Calculated properties

rock-salt YN (space group Fm-3m), -1.5% uniaxial strain along [001] / PET-OMAD-S (machine-learned potential) / ΔE vs. the undeformed cell 3.295 meV atom⁻¹ / applied uniaxial stress (σ > 0 for tension) -5.035 GPa
CdAg2GeSe3Te (space group Cm), -0.8% biaxial strain in the (010) plane / vdW-DF2 / theoretical energy band gap 0.0 eV
CuGeAsTe (space group R3m), on the lattice of CuSiAsTe / DFT-r2SCAN (remark: without LO-TO splitting) / top zone-centre optical mode 262 cm⁻¹
zinc-blende BeS (space group F-43m), +1% uniaxial strain along [001] / DFT-r2SCAN / ρ 2.348 g/cc / average nearest-neighbor distance 2.113 Å / min. S–1NN distance 2.113 Å / longest S–neighbour distance in the first coordination sphere 2.113 Å / mean lateral strain ε_lat -0.276 % [expt.: unstrained BeS (ZnS type, F-43m): density 2.36 g/cm³]